Computed values

Within RPBE at r2SCAN's lattice, lanthanum substituting for aluminum neighboring carbon substituting for aluminum in alpha-aluminum oxide in R-3c (charge -2, C1 symmetry, local vibrational mode: the highest of 2) (remark: its lab check passed, but had no case like this) is found to have a harmonic wavenumber of 1035 1/cm.
Within RPBE//r2SCAN+rVV10, hydroxyl-terminated monoclinic-phase HfO2(001) carrying 7.6 bridging OH groups per nm², after 1.9 OH groups per nm² were each replaced by one Br (lateral cell area of 1.05 nm²) is found to have an E_vac(modified) − E_vac(unmodified), each relative to the potential deep in the slab of 0.44 eV.
Within ωB97M-V/SMD//B3LYP-D4, Si–N bond cleavage in the silicon nitride cluster model Si(NHSiH3)(OH)2-NHSiH3 by F⁻ with NH4⁺ in aqueous solution (microsolvated by 3 additional H2O, c(preassociated etchant) = 1 mol/L, associative path) (remark: this method missed its lab check) is found to have a free energy of the pre-reaction complex with respect to the isolated reactants at 25 °C of 20.1 kJ/mol, a free energy of the Si–F bond-forming transition state TS1 relative to the isolated reactants at 25 °C of 40.3 kJ/mol, a ΔG for forming the first intermediate, an adduct, from the separate reactants at 25 °C of 26.0 kJ/mol, a TS2 free energy referenced to the free reactants (H-transfer step, T = 25 °C) of 41.6 kJ/mol, a relative Gibbs energy of the adduct INT2 (25 °C, separated reactants as zero) of 18.1 kJ/mol and a G_rel of the 3rd TS (Si-N bond-breaking step, T = 25 °C, zero at isolated reactants) of 23.0 kJ/mol.
the Mo impurity in a Σ3 [1-10](112) symmetric tilt boundary of FCC Ir (Ir-site substitution, solute areal density 5.52 nm⁻²) was studied in PBEsol+SOC + Landauer transport (remark: the same calculation in r2SCAN missed its lab check on pure metals' clean boundaries; the solute hardly binds there; the solute's site lies off the boundary plane; may not be converged), where its excess specific resistance relative to the clean boundary equals 0.223 fΩ m², its areal resistance equals 0.824 fΩ m², its average probability of electron reflection equals 61.1 % and its Landauer conductance per unit area equals 0.7410 ×10¹⁵ S/m².